Calculated properties

Crystal & Space group & Functional & Result \\
\hline
Ni$_{14}$PtZn & No. 38 & r²SCAN & ΔE$_{f}$ -0.03 eV/atom \\
LaY$_{3}$Pt$_{2}$ & No. 26 & r²SCAN & ω$_{p}$ 2.11 eV; root-mean-square Fermi velocity 2.26 ×10⁵ m/s; ρ$_{0λ}$ product 27.3 ×10⁻¹⁶ Ω m²; lowest free-carrier plasma energy 1.62 eV; maximum plasma frequency 2.54 eV; product of resistivity and electron mean free path along the most favourable axis 20.1 ×10⁻¹⁶ Ω m² \\